First-principles data

Crystal, Symmetry, Case, Theory, Remark, Surface energy [J/m²]
La2NiCoO6(11-20) slab, "R-3, rhombohedral", -, r²SCAN, -, 1.28
Sc3GeN2, P63/mmc, (10-12) surface, r²SCAN+rVV10, -, 1.98
CuHg2GaSe4(102) slab, "I-42m, tetragonal", -, r²SCAN+rVV10, -, 0.43
HgGa4As4Se(11-23) slab, "R3m, rhombohedral", -, r²SCAN+rVV10, -, 0.77
GeSe(010) slab, "Cmcm, orthorhombic", -, r²SCAN+D4, -, 0.13
ordered Ba2SiTe2.5Se1.5(100) slab, "P1, triclinic", -, r²SCAN+rVV10, -, 0.40
Be2Ge2As3P, C2, (110) surface, r²SCAN, -, 1.04
TiSnO3(110) slab, "I4/m, tetragonal", -, r²SCAN, -, 0.21
Zr2NbSi2, P4/mbm, (211) surface, r²SCAN, -, 2.17
CaAs2O6(11-22) slab, "P-31m, trigonal", -, r²SCAN, -, 0.95
Nd2GaTe(10-17) slab, "R-3m, rhombohedral", -, r²SCAN, -, 0.86
AgCuZnSnTe4(211) slab, "I-4, tetragonal", -, r²SCAN, -, 0.35
As5Se8, F-43m, (211) surface, r²SCAN+rVV10, -, 0.24
CuCrAs2S6(131) slab, "C2, monoclinic", -, r²SCAN+rVV10, may be polar, 0.30
KInO2(10-14) slab, "R-3m, rhombohedral", -, r²SCAN+rVV10, -, 0.75
SrPd3Cu2(21-32) slab, "P6/mmm, hexagonal", -, r²SCAN+rVV10, -, 1.63